trigonal ordered Mg₀.₅Zn₁.₅NiSi [P3m1] by OFR2 → density of states within about 0.2 eV of the Fermi level 0.328 states/eV per atom